First-principles data

Calculations on gaseous MnO(OH) (name: hydroxooxomanganese) with G0W0@ωB97X-D3(BJ)//ωB97X-D3(BJ) (remark: not checked against measurements; spin-contaminated) yield a binding energy of the occupied level numbered 1 from the HOMO, degenerate sets counted once of 10.1 eV, a binding energy of the occupied level numbered 2 from the HOMO, degenerate sets counted once of 10.5 eV, a binding energy of the occupied level numbered 3 from the HOMO, degenerate sets counted once of 10.9 eV, a binding energy of the occupied level numbered 4 from the HOMO, degenerate sets counted once of 11.6 eV, a binding energy of the occupied level numbered 5 from the HOMO, degenerate sets counted once of 11.9 eV and a binding energy of the occupied level numbered 6 from the HOMO, degenerate sets counted once of 12.8 eV.
With G0W0@ωB97X-D3(BJ)//ωB97X-D3(BJ), we obtain for gaseous EtCpH (name: 1-ethylcyclopentadiene) a binding energy of the occupied level numbered 1 from the HOMO, degenerate sets counted once of 8.2 eV, a binding energy of the occupied level numbered 2 from the HOMO, degenerate sets counted once of 10.7 eV, a binding energy of the occupied level numbered 3 from the HOMO, degenerate sets counted once of 11.8 eV, a binding energy of the occupied level numbered 4 from the HOMO, degenerate sets counted once of 12.3 eV, a binding energy of the occupied level numbered 5 from the HOMO, degenerate sets counted once of 12.6 eV and a binding energy of the occupied level numbered 6 from the HOMO, degenerate sets counted once of 12.7 eV.